W2SeSTe2 [#6] by optPBE-vdW -> heat of formation -0.33 eV per atom
caesium selenide [#225] by WC -> heat of formation -1.31 eV per atom
IrSiGe [Pmn21] by PBEsol -> heat of formation -0.37 eV per atom
Ti2V2N3 [C2/m] by rSCAN (remark: doubtful: it includes the strain energy of another functional's geometry) -> heat of formation -1.56 eV per atom
Nb2Ru2CN [#44] by r2SCAN -> heat of formation -0.24 eV per atom
Sc2CrMn2Fe [#12] by r2SCAN (remark: doubtful) -> heat of formation -0.09 eV per atom
ZnV4GaC2 [#187] by N12 -> heat of formation -0.52 eV per atom
magnesium gallium oxide [#63] by optB88-vdW (remark: doubtful: it includes the strain energy of another functional's geometry) -> heat of formation -2.31 eV per atom
Hg2GeTe4 [#82] by r²SCAN+rVV10 (remark: doubtful: it includes the strain energy of another functional's geometry) -> heat of formation -0.12 eV per atom
ordered Ta0.5Nb0.5N [#38] by r2SCAN -> heat of formation -1.28 eV per atom
AlN [P63/mmc] by PET-OMat-S+D3(BJ) (machine-learned potential) -> heat of formation -1.29 eV per atom [experimental value: AlN (hexagonal, P63mc): formation enthalpy -318 kJ/mol, or -1.648 eV/atom (298 K)]
LaRuC2 [Cmcm] by optB88-vdW (remark: doubtful: it includes the strain energy of another functional's geometry) -> heat of formation -0.24 eV per atom
Co3NiF4Br4 [#8] by r²SCAN+rVV10 -> heat of formation -1.48 eV per atom
TiAgAl [#194] by vdW-DF3-opt1 -> heat of formation -0.19 eV per atom
LaInSiSn [#47] by PET-OMAD-S (machine-learned potential) -> heat of formation -0.42 eV per atom
Sr4Mg2Sb3As [#8] by PBEsol+D3 (remark: doubtful: it includes the strain energy of another functional's geometry) -> heat of formation -0.98 eV per atom
Pb4Cd2S3Se3 [#12] by HSE06 -> heat of formation -0.58 eV per atom
BaSrCdF6 [#44] by GAM (remark: doubtful: it includes the strain energy of another functional's geometry) -> heat of formation -3.35 eV per atom
Ca3ZnAl3Cd2 [#189] by HSE06 (remark: doubtful: it includes the strain energy of another functional's geometry) -> heat of formation -0.25 eV per atom
In2AlGaS4 [#121] by PBEsol -> heat of formation -0.73 eV per atom
Y2RhAgAl4 [#38] by PBEsol -> heat of formation -0.64 eV per atom
ScZn2Al [#123] by LDA -> heat of formation -0.38 eV per atom
dinickel boride [#194] by PET-OMat-S (machine-learned potential) -> heat of formation -0.10 eV per atom [experimental value: Ni2B (tetragonal, I4/mcm): formation enthalpy -63.8 kJ/mol (298 K)]
ordered Ta0.5Nb0.5Au [#123] by LDA -> heat of formation -0.13 eV per atom
Y3TaN4 [#65] by OFR2 -> heat of formation -1.79 eV per atom
LuCoBN [#129] by r²SCAN+rVV10 -> heat of formation -1.23 eV per atom
ZrNi6Si4 [P-6m2] by HSE06 -> heat of formation -0.71 eV per atom
CaPd2As4 [#139] by HSE06 -> heat of formation -0.48 eV per atom
AgHg2InSe2S2 [Fmm2] by PBEsol -> heat of formation -0.30 eV per atom
Ba2CuPdGe6 [#38] by MACE-MPA-0 (machine-learned potential) -> heat of formation -0.45 eV per atom
CdMg2Cu2 [#139] by MACE-MPA-0 (machine-learned potential) -> heat of formation 0.15 eV per atom
RuGaGe [#216] by PBEsol -> heat of formation -0.08 eV per atom